crystal; symmetry; system; method; remark; result
CaMnAsBi; I4/mmm; +4.5% biaxial strain in the (001) plane; r²SCAN; -; magnetic moment per atom 0.00 μ_B/atom
3R-MoS2; R3m; +0.75% shear strain between [0001] and [11-20]; GFN1-xTB (tight binding); doubtful: it relaxed to a cell whose proportions differ from the given one's by over 8%; lowest zone-center optical phonon frequency (negative if imaginary) 239.6 1/cm
CuAlO2; P4/mmm; -; PBE+D3(BJ); -; average electron speed at the Fermi level 1.795 10⁵ m/s
SrAl2HfO6; R32; at 16 GPa; r²SCAN; -; "cell parameter a 5.145 angstrom; lattice constant c 12.39 angstrom; crystal density 7.299 g/cm³; average nearest-neighbor distance 1.912 angstrom; minimum first-shell distance around Al 1.815 angstrom; longest Al–neighbour distance in the first coordination sphere 1.898 angstrom"